DFT results

GeNSc₆Sn (space group F4̄3m) was studied in hybrid DFT (HSE06), where its DOS near E_F (about ±0.2 eV) equals 0.658 states/eV per atom. O₈SiY₄ (space group C2/m) was studied in DFT (PBEsol), where its cell volume per atom equals 13.5 Å³/atom.